PBEsol gives ZrHfCSe (space group R3m) (+1.2% biaxial strain in the (0001) plane) an energy relative to the unstrained cell of 4.316 meV/atom and a mean in-plane stress, positive in tension of 3.644 GPa.
GFN1-xTB (tight binding) predicts that GeSi3 (space group P-4m2) (+2.4% biaxial strain in the (100) plane) has an energy relative to the unstrained cell of 12.52 meV/atom and a mean in-plane stress, positive in tension of 3.568 GPa.
EAM (force field) predicts that the Cu-Zr compound CuZr (space group Pm-3m) (+1% uniaxial strain along [110]) has an energy relative to the unstrained cell of 0.839 meV/atom and a uniaxial stress, positive in tension of 1.587 GPa.
LDA predicts that ordered Sn0.125Si0.875 (space group P-43m) (+1% biaxial strain in the (001) plane) has an energy relative to the unstrained cell of 1.990 meV/atom and a mean in-plane stress, positive in tension of 1.460 GPa.